With DFT (r2SCAN), we obtain for the (110) surface of Cu2GaAlSe2S2 in C2 (ending in Se over Al, from the bulk band edges) an electron affinity of 3.91 eV. With hybrid DFT (HSE06), we obtain for the (10-11) rhombohedral Sc3AlO6 surface in R-3 (outermost layer a half layer of Sc, subsurface O and ScO2, from the bulk band edges) an electron affinity of 1.07 eV. With DFT (r2SCAN), we obtain for the (100) monoclinic erbium oxyhydroxide surface (outermost layer H, subsurface 2 O, from the bulk band edges) (remark: 4f levels left out) an electron affinity of 0.67 eV. With DFT (r2SCAN), we obtain for the (010) surface of Tl2Cu(SeO4)2·6H2O in P21/c (ending in O over H, from the bulk band edges) an electron affinity of 4.57 eV. Calculations on the (11-1) face of monoclinic praseodymium aluminum borate (PrAl3(BO3)4) in C2/c (outermost layer O, subsurface 2 O, from the bulk band edges) with DFT (r2SCAN) (remark: 4f levels left out) yield an electron affinity of 1.77 eV. Calculations on the (001) orthorhombic CaYCuS3 surface in Cmcm (outermost layer a half layer of CaCuS, subsurface S, from the bulk band edges) with DFT (r2SCAN) yield an electron affinity of 3.48 eV. Calculations on the (11-20) rhombohedral Mg3In2Se6 surface in R3 (outermost layer Se (out of Mg2Se2), subsurface Mg (out of MgSe) and In2Se3, from the bulk band edges) with r2SCAN+rVV10 yield an electron affinity of 4.47 eV. With r2SCAN+rVV10, we obtain for the (0001) surface of Bi3SbTe6 in R-3m (ending in 4 Te over Bi3Sb, from the bulk band edges) an electron affinity of 4.47 eV. With hybrid DFT (HSE06), we obtain for the (001) face of monoclinic titanium(IV) carbonate (Ti(CO3)2) in P21/c (outermost layer a half layer of O, subsurface Ti, from the bulk band edges) an electron affinity of 6.38 eV. With hybrid DFT (HSE06), we obtain for the (11-20) rhombohedral Cu3TeS3Cl surface in R3m (outermost layer Cu, subsurface 2 S, from the bulk band edges) an electron affinity of 4.27 eV. Calculations on the (101) surface of BeSnSb2 in I-42d (ending in Sn over Sb, from the bulk band edges) with hybrid DFT (HSE06) yield an electron affinity of 3.98 eV. With r2SCAN+rVV10, we obtain for the (101) surface of SrSc2Se4 in Pnma (ending in Se over ScSe, Se and Se, from the bulk band edges) an electron affinity of 4.76 eV.